GGA-PBEsol gives orthorhombic copper cadmium tin selenide (Cu2CdSnSe4) [Ama2, #40] a N(E) within ~0.4 eV of EF of 0.341 states/eV per atom and an energy relative to the I-4 ordering of 54.47 meV atom⁻¹.